| Formula | Space group | Functional | Result |
|---|---|---|---|
| Cr2(PO4)Br | P2_1/c, #14 | r2SCAN+U | maximum local spin magnetic moment μ_spin within a sphere 3.13 Bohr magnetons; relative energy of the lowest-lying non-altermagnetic spin structure (lowest altermagnet taken as zero) -8.3 meV per magnetic atom |
| Sr2RuO5 | Pnma | r2SCAN meta-GGA | maximum local spin magnetic moment μ_spin within a sphere 0.93 Bohr magnetons; relative energy of the lowest-lying non-altermagnetic spin structure (lowest altermagnet taken as zero) -13 meV per magnetic atom |
| Ti3B2 | P4/mbm, #127 | r2SCAN meta-GGA | maximum local spin magnetic moment μ_spin within a sphere 0.87 Bohr magnetons; relative energy of the lowest-lying non-altermagnetic spin structure (lowest altermagnet taken as zero) -85 meV per magnetic atom |
| V2Ga | Cmcm, #63 | r2SCAN meta-GGA | maximum local spin magnetic moment μ_spin within a sphere 0.87 Bohr magnetons |
| Pu3Br7F | Cm, #8 | r2SCAN+rVV10 | maximum local spin magnetic moment μ_spin within a sphere 4.75 Bohr magnetons |
| La2CuTiO6 | P2_1/c, #14 | r2SCAN+U | maximum local spin magnetic moment μ_spin within a sphere 0.72 Bohr magnetons; relative energy of the lowest-lying non-altermagnetic spin structure (lowest altermagnet taken as zero) -4.2 meV per magnetic atom |
| LaMoO4 | Cmcm, #63 | r2SCAN+U | maximum local spin magnetic moment μ_spin within a sphere 0.45 Bohr magnetons |
| V2Mn | I4/mmm, #139 | r2SCAN meta-GGA | maximum local spin magnetic moment μ_spin within a sphere 1.21 Bohr magnetons |
| Cs3Cd2MnBr9 | P-3m1, #164 | r2SCAN+U+rVV10 | maximum local spin magnetic moment μ_spin within a sphere 4.54 Bohr magnetons |
| Cs4NiAs2 | R-3m | r2SCAN+rVV10 | maximum local spin magnetic moment μ_spin within a sphere 1.08 Bohr magnetons |
| Ca2Mn2Si2C | I4/mmm | r2SCAN+rVV10 | maximum local spin magnetic moment μ_spin within a sphere 2.85 Bohr magnetons; relative energy of the lowest-lying non-altermagnetic spin structure (lowest altermagnet taken as zero) -177 meV per magnetic atom |
| RbSr2CoO4 | Cmcm | r2SCAN+U | maximum local spin magnetic moment μ_spin within a sphere 2.72 Bohr magnetons |
| VCrRh | P4/nmm, #129 | r2SCAN meta-GGA | maximum local spin magnetic moment μ_spin within a sphere 2.02 Bohr magnetons |
| CsGd3CCl6 | C2/m, #12 | r2SCAN+rVV10 | maximum local spin magnetic moment μ_spin within a sphere 7.00 Bohr magnetons |
| Sr2GdOsO6 | P2_1/c, #14 | r2SCAN meta-GGA | maximum local spin magnetic moment μ_spin within a sphere 6.82 Bohr magnetons; relative energy of the lowest-lying non-altermagnetic spin structure (lowest altermagnet taken as zero) -0.3 meV per magnetic atom |
| Cs3NiCl5 | P-1, #2 | r2SCAN+U+rVV10 | maximum local spin magnetic moment μ_spin within a sphere 1.68 Bohr magnetons |